Task: estimate the PBEsol result for the (10-10) surface of Cu2Sb3 (space group R-3c, #167) (slab thickness = 8.1 Å).
Answer: density of states within about 0.2 eV of the Fermi energy 0.439 states/eV per atom

Q: What does HSE06 give for a (110) film of MnFe2Ge (about 8 Å thick)?
A: The computed VBM–CBM gap is 0.00 eV.

Task: estimate the PBEsol result for MgCd2HgTe4 (space group P3m1).
Answer: minimum optical phonon frequency ω_min at the Γ point (imaginary modes negative) 19.48 cm⁻¹

Q: What does HSE06 give for Ni substituting for Cu in LaCuO2 (space group P63/mmc) (1 in 8) (remark: doubtful)?
A: The computed largest energy gap near the Fermi level is 1.962 eV.

Q: What does LDA give for a 2D slab of tetragonal H4NI (2 layers thick)?
A: The cleavage energy E_cl is 0.33 J/m^2.

Task: estimate the PBEsol result for the Au_Ca^0 defect in Au4YCa3 (space group Im-3m, #229) (32 atoms/cell).
Answer: density of states within about 0.4 eV of the Fermi energy 0.603 states/eV per atom

Task: estimate the SevenNet-0 (machine-learned potential) result for AlIr2HfSr (space group I-4m2, #119).
Answer: heat of formation -0.72 eV atom⁻¹

Q: What does PBEsol give for HfWMo2Si8 (space group Cmmm)?
A: The density of states within about 0.4 eV of the Fermi energy is 0.220 states/eV per atom.

Task: estimate the optB88-vdW result for the (11-20) surface of AgLiC2 (space group P-6m2, #187) (slab thickness = 7.5 Å) (remark: doubtful: it includes the strain energy of another functional's geometry).
Answer: surface energy per unit area 0.45 J/m^2

Task: estimate the r²SCAN result for the Br_P defect (next to 3 Hf and 3 Zr) in Zr3HfSb2P2 (space group P3m1, #156) (1/8 substitution).
Answer: density of states within about 0.4 eV of the Fermi energy 0.294 states/eV per atom

Task: estimate the HSE06 result for a thin film exposing the (100) face of Ag3Pd (thickness ≈ 12 Å, indexed as {0001} in the underlying hexagonal cell, Li substituted for the outermost Ag).
Answer: computed VBM–CBM gap 0.00 eV

Q: What does r²SCAN give for Te substituting for As (site 1 of 3) in Ga4AlAs5 (space group I-4m2) (1 in 15)?
A: The substitutional energy is 1.46 eV.

Task: estimate the HSE06 result for the Hg_In defect (site 2 of 3) in SnIn3Cu4 (space group Pmm2, #25) (1/12 substitution) (remark: doubtful: it includes the strain energy of another functional's geometry).
Answer: substitutional energy 0.33 eV

Q: What does r²SCAN give for Nb substituting for Ti in ilmenite NiTiO3 (space group R-3) (1 in 8) (remark: not the ground state)?
A: The M_tot per cell is 15 Bohr magnetons and the largest single-site spin moment (m_max) is 1.637 Bohr magnetons.

Task: estimate the PBEsol result for Al3CoTa2 (space group R-3m, #166).
Answer: density of states within about 0.4 eV of the Fermi energy 0.750 states/eV per atom

Task: estimate the HISS result for the (1 0 0) surface of InPtRh2 (space group I4/mmm, #139) (slab thickness = 6.0 Å).
Answer: density of states within about 0.2 eV of the Fermi energy 0.557 states/eV per atom

Task: estimate the PBEsol result for the In_Ga defect in GaRu2Y5 (space group Fmmm, #69) (1/4 substitution).
Answer: substitutional energy 0.08 eV

Task: estimate the mBJ result for GaAlSeSTe (space group Cc, #9).
Answer: computed VBM–CBM gap 2.62 eV

Task: estimate the r²SCAN result for the Nb_Sb defect (site 1 of 2) in Sc4Sb3Se (space group Cmmm, #65) (1/12 substitution).
Answer: density of states within about 0.4 eV of the Fermi energy 0.370 states/eV per atom

Q: What does PBEsol give for Ti3CuGa3 (space group C2/m)?
A: The density of states within about 0.4 eV of the Fermi energy is 0.723 states/eV per atom.

Task: estimate the MS-B86bl result for the (110) surface of TiWB2 (space group Amm2) (6.6 Å film).
Answer: density of states within about 0.2 eV of the Fermi energy 0.394 states/eV per atom

Q: What does TM give for the Pb_Bi defect (8-fold site) in Bi2RhCa (space group P4/nmm, #129) (1/16 substitution)?
A: The density of states within about 0.4 eV of the Fermi energy is 0.596 states/eV per atom.

Q: What does r²SCAN give for the V_Pt^0 defect (4-fold site) in Pt3RhSr2Si4 (space group P-4m2, #115) (30-atom supercell, referenced to the pure elements)?
A: The E_f is 2.83 eV.

Task: estimate the PBEsol result for SnTa2O6 (space group C2/m, #12).
Answer: heat of formation -2.47 eV atom⁻¹